Task: estimate the r²SCAN+rVV10 result for GaMe3 adsorbed on bare TiC(100) (coverage 0.82 per nm², intact) (remark: at best metastable, as a reacted form is lower in r2SCAN+rVV10).
Answer: shortest bond from adsorbate C to surface Ti 2.67 Å, shortest bond from adsorbate Ga to surface C 2.12 Å and largest change in Ga-C bond length on adsorption 0.065 Å